LDA run on manganese ditelluride (MnTe2) [Cmce, No. 64] finished: net magnetization = 0.75 μ_B/atom
HSE run on Ga2TaSbO8 [Cmmm], at 12 GPa finished: average volume per atom = 10.3 Å3/atom
rev-vdW-DF2 run on Sc8SeS5Te6 [Pm] finished: calculated bandgap = 0.00 eV
LDA run on MgGa2SiAs4 [Aem2] (remark: doubtful: it includes the strain energy of another functional's geometry) finished: relative energy vs. I-42m ordering = 24.04 meV atom⁻¹